Calculated properties

DFT (LDA) run on AuAg4 [No. 87] finished: second-order elastic constant C33 = 181.5 GPa, second-order elastic constant C44 = 65.03 GPa, isotropic Poisson ratio (VRH) = 0.382, longitudinal sound velocity v_l (polycrystalline) = 4.041 km/s, polycrystalline shear wave velocity = 1.764 km/s, Debye temperature from elastic constants = 234.8 K
HSE06+D3 run on CS2 [No. 136], under 6 GPa (remark: doubtful) finished: hole effective mass (harmonic mean over directions) = 0.576 m₀
DFT (PBEsol) run on BiFeO3 [No. 160] (remark: doubtful) finished: formation energy = -1.2 eV per atom
DFT (PBEsol) run on AgNaIn2Te4 [No. 121] (remark: doubtful: the gap is so narrow that the bands may be inverted) finished: hole effective mass (harmonic mean over directions) = 0.141 m₀
DFT (PBEsol) run on Na3GaTe4 [No. 121] finished: electronic DOS in a window of about ±0.2 eV centered on the Fermi energy = 0.897 states/eV per atom
MACE-MPA-0 (machine-learned potential) run on MgHg3S2Se2 [No. 160] finished: formation energy = -0.4 eV per atom
hybrid DFT (HSE06) run on AuIn [No. 62], under uniaxial strain of +1.2% in the [100] direction finished: cell volume per atom = 21 Å³ per atom
vdW-DF-cx run on In2Sn7 [P-31m] finished: electronic DOS in a window of about ±0.2 eV centered on the Fermi energy = 0.426 states/eV per atom